Simulation summary

r2SCAN+rVV10 predicts that MoRuAl4 (Cmmm) has a density of states within about 0.2 eV of the Fermi level of 0.882 states/eV per atom. r2SCAN meta-GGA gives the (11-20) surface of Hf2TiCN2 (P3m1) (4.7 Å film) a work function of 3.27 eV. rigid-ion Morse (force field) gives MgZnSiGeO6 (R3) a shear modulus (Hill average) of 86.40 GPa, a Young's modulus (Hill average) of 225.5 GPa, an elastic constant C11 of 382.7 GPa, an elastic constant C12 of 160.5 GPa, an elastic constant C13 of 84.64 GPa and an elastic constant C33 of 328.8 GPa. DFT (PBE) gives Ta3Nb3C4P2 (R32) a formation energy of -0.25 eV per atom.